* orthorhombic Pt₄Ni₃Cu₉ (Amm2, No. 38), neutral platinum-site vacancy (VPt) (next to 10 Cu and 2 Ni), 32-atom supercell, referenced to the pure elements: r²SCAN+rVV10 (remark: doubtful: it includes the strain energy of another functional's geometry) defect formation energy 2.26 eV
* monoclinic Ga₃AlAs₂Sb₂ (C2, No. 5), neutral gallium-site vacancy (VGa) (site 2 of 2), 32-atom supercell, referenced to the pure elements: HSE06 (remark: doubtful: it includes the strain energy of another functional's geometry) defect formation energy 3.35 eV
* cubic CaAgCu₄ (F4̄3m, No. 216), neutral silver antisite on the calcium site (AgCa), 24-atom supercell, referenced to the pure elements: PBEsol defect formation energy 1.11 eV
* monoclinic MgZn₅SSe₅ (Pm, No. 6), neutral selenium-site vacancy (VSe) (site 3 of 5), 24-atom supercell, referenced to the pure elements: LDA (remark: doubtful: it includes the strain energy of another functional's geometry) defect formation energy 4.26 eV
* SrGa4O7 (Pmn21), neutral Ga vacancy (site 1 of 2), 48-atom cell, from the pure elements: HSE06 defect formation energy 8.81 eV
* BaTiAs2O8 (P-3), neutral As vacancy, 36-atom cell, from the pure elements: OFR2 (remark: doubtful: it includes the strain energy of another functional's geometry) defect formation energy 6.71 eV
* orthorhombic VMnIrNi (Pmmm, No. 47), neutral manganese antisite on the iridium site (Mn_Ir), 32-atom supercell, referenced to the pure elements: PET-OMat-S (machine-learned potential) defect formation energy 1.07 eV
* tetragonal VPd₁₄Ga (P4/mmm, No. 123), neutral vanadium antisite on the palladium site (site 5 of 5), 32-atom supercell, referenced to the pure elements: r²SCAN+rVV10 (remark: doubtful: it includes the strain energy of another functional's geometry) defect formation energy -0.92 eV
* rhombohedral TaMoS₃Se (R3m, No. 160), neutral selenium antisite on the sulfur site (SeS) (site 2 of 3), 24-atom supercell, referenced to the pure elements: vdW-DF-C09 (remark: doubtful: it includes the strain energy of another functional's geometry) defect formation energy 0.84 eV
* rhombohedral Cd₅ZnS₆ (R3, No. 146), neutral cadmium-site vacancy (VCd) (site 3 of 3), 24-atom supercell, referenced to the pure elements: PET-OMat-S (machine-learned potential) defect formation energy 3.93 eV
* tetragonal YTi₂Rh₂ (I4/mmm, No. 139), neutral yttrium-site vacancy (VY), 25-atom supercell, referenced to the pure elements: r2SCAN defect formation energy 3.68 eV
* cubic HfTi₃Ni₄Si₄ (P4̄3m, No. 215), neutral nickel antisite on the titanium site (NiTi), 24-atom supercell, referenced to the pure elements: r2SCAN defect formation energy 3.86 eV
* trigonal PdAuSnBi (P3m1, No. 156), neutral palladium antisite on the gold site (PdAu), 36-atom supercell, referenced to the pure elements: BEEF-vdW (remark: doubtful: it includes the strain energy of another functional's geometry) defect formation energy -0.64 eV
* tetragonal Mg₂NiIn₈ (P4/mmm, No. 123), neutral boron interstitial (Bᵢ), 33-atom supercell, referenced to the pure elements: HSE06 (remark: doubtful: it includes the strain energy of another functional's geometry) defect formation energy 2.09 eV
* hexagonal HfIrGe (P6₃mc, No. 186), neutral iridium-site vacancy (VIr), 36-atom supercell, referenced to the pure elements: PBEsol defect formation energy 1.68 eV
* Nb2W2MoC5 (P3m1), neutral W-on-Mo antisite, 40-atom cell, from the pure elements: PBEsol defect formation energy -0.02 eV